Calculated properties

r2SCAN+rVV10 gives the band of the symmetric Si-Cl stretch of Cl bonded to Si (mixed with the motion of the slab's own bonds; skeletal bend at Si bonded to three Cl and O; one mode per cell) at the reacting site after the step O-H* + SiCl4 → O-SiCl3* + HCl on hydroxyl-terminated α-Al2O3(0001) (15.3 μ-OH/nm²) (in-plane cell area of 1.4 nm²) (remark: such values missed their lab check in r2SCAN+rVV10; the product may have lower forms; less sure, as it couples to atoms that were held) a harm. freq. of 440 cm^-1 and a harmonic wavenumber after deuteration (H → D) of 445 cm^-1.
rev-vdW-DF2 gives the band of the Mo-O stretch of OH bonded to Mo (mixed with the motion of the slab's own bonds; one mode per cell) at the reacting site after the step O-MoCl4* + H2O → O-MoCl3(OH)* + HCl (earlier: MoCl5 binds at O-H and loses Cl as HCl) on hydroxylated α-cristobalite SiO2(101) (single silanols, 4.9 OH/nm²) (in-plane cell area of 1.6 nm²) (remark: such values missed their lab check in r2SCAN+rVV10; the product may have lower forms; less sure, as it couples to atoms that were held) a harm. freq. of 701 cm^-1.
r2SCAN+rVV10 gives a gain peak (mostly the N-H stretch of hydrogen-bonded NH bonded to two Si; the higher in wavenumber of 2 such) in the infrared difference spectrum (after less before, reacting groups only, field normal to the surface, 20 cm-1 line width) of the step N-H* + SiH2I2 → N-SiH2I* + HI on β-Si3N4(0001) with 6.0 NH2/nm² and 6.0 NH/nm² (in-plane cell area of 1.5 nm²) (remark: such values missed their lab check in r2SCAN+rVV10; the product may have lower forms) a harm. freq. of 3314 cm^-1.
HSE06 at r2SCAN's lattice predicts that interstitial H next to interstitial N in 4H-SiC (P63mc) (4H polytype, charge 0, Cs symmetry, local vibrational mode: the highest of 8, mainly a stretch of C-H) has a harm. freq. of 2973 cm^-1.
HSE06 at r2SCAN's lattice predicts that an interstitial oxygen atom neighboring a substitutional indium dopant (O_i–In_Si) in diamond cubic Si (Fd-3m) (charge 0, Cs symmetry, local vibrational mode: the highest of 2, an asymmetric Si-O-Si stretch) has a harmonic vibrational frequency (64-site supercell, single k-point) of 1070 cm^-1.
HSE06 at r2SCAN's lattice gives F on N's site next to interstitial H in wurtzite GaN (P63mc) (charge +1, C1 symmetry, local vibrational mode: the 3rd highest of 4) a harmonic vibrational frequency (72-site supercell, single k-point) of 822 cm^-1.
RPBE at r2SCAN's lattice gives an interstitial hydrogen atom neighboring an interstitial hydrogen atom (H_i–H_i) in wurtzite ZnO (charge 0, C3v symmetry, local vibrational mode: the 3rd highest of 3, mainly a rattling of the whole H2 molecule) a harm. freq. of 710 cm^-1.
GGA-PBEsol gives the band of the bend of SiH bonded to two Ge (mixed with the bend of H bonded to two Si; the lower in wavenumber of 2 such; one mode per cell) at the reacting site after the step H* + H* → H2(g) (with both atoms from the first of two neighbouring top atoms that aren't dimerised (SiH-H and SiH-H); each site atom also has an outer H) on H-covered Ge(001)-2×1, with its top layer of Si (in-plane cell area of 2.6 nm²) (remark: the product may have lower forms) a harm. freq. of 385 cm^-1.
r²SCAN gives tin replacing hafnium neighboring silicon replacing hafnium (Sn_Hf–Si_Hf) in monoclinic HfO2 (charge +1, C1 symmetry, local vibrational mode: the highest of 3, mainly a stretch of O-Si) (remark: its lab check passed, but had no case like this) a harm. freq. of 916 cm^-1 and a harmonic frequency with the defect's ²⁸Si replaced by ³⁰Si of 907 cm^-1.
ωB97X-D3(BJ) gives gaseous PBr2⁻ (singlet, anion of: phosphorus dibromide) a harmonic wavenumber of normal mode 1 of 3 in order of increasing frequency of 111 cm^-1, a harmonic wavenumber of normal mode 2 of 3 in order of increasing frequency of 345 cm^-1 and a harmonic wavenumber of normal mode 3 of 3 in order of increasing frequency of 367 cm^-1.